Computed values

We ran DD-RSH-CAM on Ge at the Ti position (GeTi) in Pb2ZrTiO6 (space group R3m) (remark: this charge state isn't settled) and found that its nearest-neighbour Ge–O distance, charge state +2 is 1.76 angstrom, its off-centre displacement of the Ge atom at charge +2 is 0.50 angstrom, its nearest-neighbour Ge–O distance, charge state 0 is 1.87 angstrom, its off-centre displacement of the Ge atom at charge 0 is 0.09 angstrom, its nearest-neighbour Ge–O distance, charge state -2 is 1.87 angstrom and its off-centre displacement of the Ge atom at charge -2 is 0.41 angstrom. We ran HSE06 on Ge at the In position (GeIn) in bixbyite In2O3 (space group Ia-3) (substitutional site 8a, coordination number 6 with O ligands, mean bond length at the site 2.18 Å) and found that its nearest-neighbour Ge–O distance, charge state +1 is 1.95 angstrom and its off-centre displacement of the Ge atom at charge +1 is 0.00 angstrom. When Ge at the Ga position (GeGa) in α-Ga2O3 is calculated with HSE06, the nearest-neighbour Ge–O distance, charge state +1 is 1.86 angstrom and the off-centre displacement of the Ge atom at charge +1 is 0.07 angstrom. We ran HSE06 on Ge at the La position (GeLa) in hexagonal La2O3 (space group P-3m1) and found that its nearest-neighbour Ge–O distance, charge state +1 is 1.76 angstrom, its off-centre displacement of the Ge atom at charge +1 is 0.77 angstrom, its nearest-neighbour Ge–O distance, charge state -1 is 1.97 angstrom and its off-centre displacement of the Ge atom at charge -1 is 0.09 angstrom. When Ge at the Si position (GeSi) in sinoite (Si2ON2) is calculated with HSE06 (remark: this charge state isn't settled), the nearest-neighbour Ge–O distance, charge state 0 is 1.74 angstrom, the off-centre displacement of the Ge atom at charge 0 is 0.03 angstrom, the nearest-neighbour Ge–N distance, charge state -2 is 1.91 angstrom and the off-centre displacement of the Ge atom at charge -2 is 0.44 angstrom. We ran DD-RSH-CAM on a Ge-for-Dy substitution in bixbyite Dy2O3 (at the 8a Wyckoff position with 6 O nearest neighbours, average distance 2.28 Å) and found that its nearest-neighbour Ge–O distance, charge state +1 is 1.95 angstrom, its off-centre displacement of the Ge atom at charge +1 is 0.00 angstrom, its nearest-neighbour Ge–O distance, charge state -1 is 1.93 angstrom and its off-centre displacement of the Ge atom at charge -1 is 0.37 angstrom. We ran HSE06 on Ge at the Ta position (GeTa) in ferroelectric LiTaO3 (space group R3c) (remark: this charge state isn't settled) and found that its nearest-neighbour Ge–O distance, charge state +3 is 1.72 angstrom, its off-centre displacement of the Ge atom at charge +3 is 0.69 angstrom, its nearest-neighbour Ge–O distance, charge state -1 is 1.87 angstrom, its off-centre displacement of the Ge atom at charge -1 is 0.02 angstrom, its nearest-neighbour Ge–O distance, charge state -3 is 2.09 angstrom and its off-centre displacement of the Ge atom at charge -3 is 0.08 angstrom. We ran r2SCAN on Ge at the Mg position (GeMg) in MgAl2O4 spinel (space group Fd-3m) and found that its nearest-neighbour Ge–O distance, charge state +2 is 1.78 angstrom and its off-centre displacement of the Ge atom at charge +2 is 0.00 angstrom.